Calculated properties

According to r2SCAN, OsBeGe(11-21) (P3112) has a surface energy of 2.0 J/m².
According to r2SCAN, tantalum dioxide (TaO2) (I41/amd) has an energy of formation of -2.8 eV per atom.
At the linear response in PBEsol level, NbTcSi (P-62m) shows an electron-phonon coupling λ of 0.98.
According to r2SCAN, Dy12Pb3SnB4 (Im-3m) has an energy of formation of -0.6 eV per atom.
At the a photodiode's simulation (drift-diffusion, with HSE06's gap and AMSET on r2SCAN's bands) level, TlAl2As3 (Cmc21) (wavelength: 630, thickness: 600, diameter: 10, bias: 0.5, gap: HSE06, bands: semilocal) shows a photodiode bandwidth of 25.19 GHz, a quantum efficiency at 630 nm of 89 %, a bandwidth-efficiency product of 22.44 GHz and a saturation current density of 5574.0 A/cm².
According to r2SCAN, TiNb4O5 (P4/mmm) has a bulk modulus of 254 GPa.
According to r2SCAN, TlLa2VMo2O12 (C2/c) has a bulk modulus of 85 GPa.
At the r2SCAN level, Ge5S6 (F-43m) shows a computed band gap of 1.9 eV.
At the r2SCAN+rVV10 level, IrPdIn2 (P21) shows a computed band gap of 0.0 eV.
At the r2SCAN level, PdSn4(1 3 0) (Ccce) shows a work function of 4.3 eV.
At the r2SCAN level, ordered Sc0.2Al0.8TiN2(0001) (P3m1) shows a surface energy of 2.3 J/m².
At the r2SCAN+rVV10 level, In3BrCl3(1 1 0) (Pm-3m) (remark: perhaps lowered by a distortion) shows a surface energy of 0.1 J/m².
According to PBEsol, Hf2TiPt3Zn3 (Cmcm) has a net moment of 0.0 μB per atom.
At the r2SCAN level, TiNbC2 (I41/amd) shows an energy of formation of -0.8 eV per atom.
At the r2SCAN with the gap of G0W0 from r2SCAN, with independent particles level, half-Heusler HfPdSn (F-43m) (gap: G0W0, wavelength: 365, period: 100, width: 30, height: 150) shows a film's refractive index n at 365 nm of 3.85 and a film's extinction coefficient k at 365 nm of 3.08.
According to r2SCAN, aluminum vanadate (AlVO4) (Imma) has a volume of 10 Å³ per atom.
According to r2SCAN with the gap of VASP's r2SCAN, with independent particles, TaIrGe (F-43m) (gap: own, wavelength: 365, period: 100, width: 30, height: 150) has a film's refractive index n at 365 nm of 4.44 and a film's extinction coefficient k at 365 nm of 3.18.
At the Eliashberg theory (on r2SCAN's linear response, with PBEsol's spin-orbit correction) level, Sc3BSb (Pm-3m) (spin-orbit: if heavy) shows a superconducting temperature by isotropic Eliashberg theory in r2SCAN, with any correction for spin-orbit coupling of 0.0 K, a superconducting temperature by anisotropic Eliashberg theory in r2SCAN, with any correction for spin-orbit coupling of 0.0 K, an electron-phonon coupling λ of 0.26, a logarithmic mean energy of the phonons that couple of 22.1 meV, a Sommerfeld coefficient γ in r2SCAN, with any correction for spin-orbit coupling of 7.80 mJ/(mol K²) and a product of λ and the phonons' mean square energy in r2SCAN, with any correction for spin-orbit coupling of 209 meV².
At the r2SCAN level, BaNi3P7 (R3m) shows a largest atomic moment of 0.65 μB, a magnetisation of 0.00 T, a size of the spin polarisation at Fermi level of 0.00 % and a lead of parallel spins over the best other order of -14 meV per magnetic atom.
At the HSE06 level, Na2LiTaNb2O6 (P63/mmc) shows a computed least direct gap of 2.26 eV.
According to HSE06, NaCoGe2O6 (C2/m) has a computed least direct gap of 4.93 eV.
According to r2SCANh, magnesium aluminate (MgAl2O4) (Imma) has a net moment of 0.0 μB per atom.
According to r2SCAN, YSbO4 (P-1) has an energy of formation of -2.6 eV per atom.
At the r2SCAN+DMFT at 600 K, paramagnetic, with an assumed rate for phonons level, CuNi6O8 (Fm-3m) (double counting: following, bands: r2scan, kelvin: 600) shows a resistivity at 600 K by DMFT of 445 μΩ cm.
According to r2SCAN, LaBiTe (P4/nmm) has an energy of formation of -1.4 eV per atom.
At the an independent-particle absorption spectrum (r2SCAN+rVV10, shifted to HSE06's gap) level, NaPrS2 (P4/mmm) (remark: 4f levels left out) shows a computed height of the onset of absorption above the band gap of 1.49 eV, a birefringence at 589 nm of 0.258 and a refractive index at 589 nm of 2.56.
At the Boltzmann equation in r2SCAN level, Al2SnO5 (P2/m) (temperature: 300, grain: 20) shows a mean lattice thermal conductivity at 300 K by the Boltzmann equation in r2SCAN of 25.44 W/(m K), a lattice thermal conductivity in its worst direction at 300 K by the Boltzmann equation in r2SCAN of 14.82 W/(m K), a ratio of the best direction's lattice thermal conductivity to the worst's at 300 K by the Boltzmann equation in r2SCAN of 2.72, a mean width of the phonons, as a share of their frequency, at 300 K by the Boltzmann equation in r2SCAN of 0.86 %, a share of the lattice thermal conductivity that is tunnelling between modes at 300 K by the Boltzmann equation in r2SCAN of 0.71 % and a mean lattice thermal conductivity in r2SCAN at 300 K in grains of 20 nm of 8.6 W/(m K).
According to r2SCAN+U, VO(SO4) (C2) has a computed least direct gap of 1.94 eV.
According to PBEsol, Tc4Os4CN (P-6m2) has an energy of formation of -0.1 eV per atom.
According to HSEsol, Li2Zr3Pt2AuIn3 (I-4m2) has an electronic permittivity of 16.61, a lowest optical vibration at Γ of 76 cm⁻¹ and a highest vibration at Γ, with the longitudinal shift of 395 cm⁻¹.
According to r2SCAN+rVV10, (NO)(CO2)(BF4) (Cm) has a net moment of 0.0 μB per atom.
According to r2SCAN, ZnGe(BO3)2 (R-3) (temperature: 300, grain: 20) has a lattice thermal conductivity in its best direction at 300 K by the Boltzmann equation in r2SCAN of 12.61 W/(m K), a mean lattice thermal conductivity with one isotope of each element at 300 K by the Boltzmann equation in r2SCAN of 11.69 W/(m K), a share of the heat-carrying phonons' scattering that is by four-phonon collisions at 300 K by the Boltzmann equation in r2SCAN of 7.1 %, a free path beyond which half of the heat is carried at 300 K by the Boltzmann equation in r2SCAN of 35.8 nm, a lattice thermal conductivity along a at 300 K by the Boltzmann equation in r2SCAN of 12.61 W/(m K) and a lattice thermal conductivity along b at 300 K by the Boltzmann equation in r2SCAN of 12.61 W/(m K).